SiO2/Si3N4 stack, added Na atom (bonded to 6 O at 2.37 to 2.73 Å; 2.9 Å into the amorphous SiO2 from the interface) at interstitial Na (charge +1; 2.9 Å into the amorphous SiO2 from the interface) in a stack
functional: r2SCAN ΔSCF on HSE06 geometries
remark: atoms' shifts narrowly missed their lab check; one small model of the interface
Na 1s XPS chemical shift relative to the free NaCl molecule (solid referred to the valence band edge of amorphous Si3N4, molecule to the vacuum level): -7.35 eV